DFT results

The etch step (*O)3SiF + H2O(g) → (*O)2SiF(OH) + *OH (H2O breaking the Si-O back bond) on α-cristobalite SiO2(101) with 4.9 NH2 per nm² (1.63 nm² cell) was studied in HSE06-D3(BJ)//r2SCAN+rVV10 (remark: not checked against measurements; the surface is metastable, as it has a lower form), where its adsorption energy of the pre-reaction complex (negative if exothermic) equals -0.50 eV and its E(product) − E(separated reactants) equals -0.12 eV.
The point defect Nb_Mg in MgO (Fm3̄m) (net spin 2 μB at charge +1 and 3 μB at charge 0) was studied in DD-r2SCAN (remark: such values missed their lab check), where its reorganization energy in charge state +1, from the optimized geometry of charge state 0 equals 1.30 eV, its Huang–Rhys factor S for relaxation in charge state +1 from the geometry of charge state 0 equals 16, its effective phonon energy at charge +1, +1/0 configuration coordinate equals 80 meV, its reorganization energy in charge state 0, from the optimized geometry of charge state +1 equals 1.32 eV, its Huang–Rhys factor S for relaxation in charge state 0 from the geometry of charge state +1 equals 16 and its effective phonon energy at charge 0, +1/0 configuration coordinate equals 79 meV.